DFT results

| formula | case | theory | remark | result |
|---|---|---|---|---|
| V_O near the SiO₂/Si₀.₅Ge₀.₅(001) interface, Si₀.₅Ge₀.₅ strained to Si | 0.7 Å from interface 2 in a-SiO₂, coordinated by 2 Si | DFT-r2SCAN | one site in one model; one charge is only metastable; includes a wider rearrangement of the stack; the carrier is trapped on other atoms nearby; the same calculation in HSE06 missed its lab check | transition level above valence band of Si0.5Ge0.5 (0/-1) 1.84 eV |
| α-aluminum(III) oxide | defect pair of a Cl-for-O substitution and an Al vacancy, charge -1, spin 1/2, about C1 symmetry, nucleus: Al with 6 O at 1.82 to 2.00 Å, 1.88 Å from the atom with the most spin | DD-PBE0 on HSE06 geometries | - | quadrupole coupling eQVzz/h of ²⁷Al -2.63 MHz; net spin on the atom (in its Voronoi cell) -0.004 electrons |
| Au_5/α-cristobalite SiO₂(101) with 4.9 single Si–OH groups per nm² | energetically preferred flat adsorption geometry | r²SCAN+rVV10 | - | shortest Au-Au distance within the cluster 2.59 Å; shortest distance to a surface H atom 2.24 Å; net Bader charge on the cluster 0.01 e; net Hirshfeld spin moment on the cluster 0.8 μB; adhesion energy against the free cluster frozen in this shape (positive if bound) 1.55 eV |
| amorphous InGaZnO4 (cooled at 3 K/ps) | Zn atom (with a share of the trapped electrons; neighbours O at 1.95, 1.97 and 2.02 Å; nearest metal Ga at 2.54 Å; 1.49 Å from the defect) at an O vacancy (charge 0; the missing O was bonded to 1 In, 1 Ga and 2 Zn; nearest metals Ga at 1.5 Å, Zn at 1.5 Å, In at 2.2 Å, Zn at 2.5 Å and Zn at 3.6 Å) | HSE06 ΔSCF on r²SCAN geometries | not checked against measurements; a learned potential made the glass | core-level Zn 2p binding-energy shift (relative to its element's mean in the defect-free film) -0.01 eV |
| adlayer of acac on Al-terminated θ-CuAl2(001) | 1.46 nm² cell, acac: acetylacetonate | optB88-vdW//rev-vdW-DF2 | not checked against measurements; the surface itself rearranges; lies above a mixture of thinner and denser layers in rev-vdW-DF2 | mean formation energy per adsorbate (2.1 per nm², against CH4(g), H2O(g) and H2(g)) 2.11 eV |
| aqueous equilibrium [WO4]²⁻ + H3PO4 + H2O ⇌ [WO2(HPO4)(OH)2(H2O)]²⁻ | ligand, in any protonation state: phosphate | ωB97M-V/SMD//B3LYP-D4 with 12 explicit outer waters | not checked against measurements, and ωB97M-V/SMD's mean absolute error on binding constants is 1.8 log units | log10 of the equilibrium constant at 25 °C 6.8; standard Gibbs energy of reaction at 25 °C -38.9 kJ/mol |
| added Na atom in hydrogenated amorphous silicon carbide with 42% H (SiC:H) | net charge +1, mean of per-cell minimum-energy sites | DFT-r2SCAN | this method missed its lab check; the glass is a bond-switching model | distance from Na to its nearest atom 2.17 Å |
| Sn on Mo's site in free-standing monolayer 2H-MoS2 | - | rev-vdW-DF2 | not checked against measurements | formation energy when neutral (from α-Sn and bcc Mo) 5.36 eV |